DFT results

amorphous InGaZnO4 (cooled at 270 K/ps), O atom (bonded to 1 In, 1 Ga and 1 Zn at 1.79 to 2.16 Å), defect-free, quenched sample 2
functional: r²SCAN
remark: such values missed their lab check; a learned potential made the glass
quadrupole coupling C_Q of ¹⁷O: -4.05 MHz
field-gradient asymmetry η: 0.82